Hf5CN4 (#166), uniaxial strain ∥ [0001]: -2%; PBEsol; volume per atom 11.4 Å³ per atom